Computed values

formula, space group, case, method, ⟨d_NN⟩ [angstrom], separation of the film's two opposite outermost atomic planes [angstrom], minimum distance between any two atoms [angstrom]
ullmannite-type IrSbSe, P213, "(001) surface, 6.2 Å film", HSE, 2.475, 4.606, 2.410